Hf$_2$V$_2$Si$_3$Ge [Pm, no. 6] by PET-MAD-S 1.6 (machine-learned potential) -> energy of formation -0.5 eV/atom
barium iron zirconium oxide (BaFe$_2$ZrO$_6$) [R3, no. 146] by PBEsol -> energy of formation -2.3 eV/atom
Fe-Co-Ni-Sn compound Fe$_3$Co$_4$Ni$_2$Sn$_3$ [P$\bar{3}$m1, no. 164] by PBE -> energy of formation 0.0 eV/atom
PbCo2ZrO6 [P4/mmm] by PBEsol -> energy of formation -1.6 eV/atom
gallium aluminum nitride (GaAl$_2$N$_3$) [Cm, no. 8], ordered Cm structure with 39% unlike-atom pairs by PBE -> energy of formation -1.1 eV/atom
Ru3IrO8 [Cmmm] by MACE-MPA-0 (machine-learned potential) -> energy of formation -1.1 eV/atom
Ca2HfNbO6 [P4/mmm] by PBE -> energy of formation -3.1 eV/atom
Sr$_2$ZnTeO$_6$ [C2/m, no. 12] by PBE (remark: doubtful: it includes the strain energy of another functional's geometry) -> energy of formation -2.0 eV/atom
scandium copper gallium oxide (ScCu$_2$GaO$_4$) [P$\bar{3}$m1, no. 164] by PBE -> energy of formation -1.8 eV/atom
strontium hafnium titanium oxide (Sr$_2$HfTiO$_6$) [I4/m, no. 87] by r²SCAN -> energy of formation -3.5 eV/atom
potassium mercury tin iodide (K$_2$HgSnI$_6$) [P4/mmm, no. 123] by MACE-MPA-0 (machine-learned potential) -> energy of formation -0.9 eV/atom
titanium niobium carbide (TiNbC$_2$) [Fd$\bar{3}$m, no. 227] by PBE (remark: doubtful: it includes the strain energy of another functional's geometry) -> energy of formation -0.8 eV/atom